Calculated properties

At the r2SCAN meta-GGA level, Li2Cd3(SeO3)4 [P-1] shows an energy offset between the first and second valence bands of 0.23 eV. According to r2SCAN meta-GGA, Mg₂Pt₉Au [P4/mmm, No. 123] has a resistivity–mean free path product along the worst axis of 12.5 ×10⁻¹⁶ Ω m².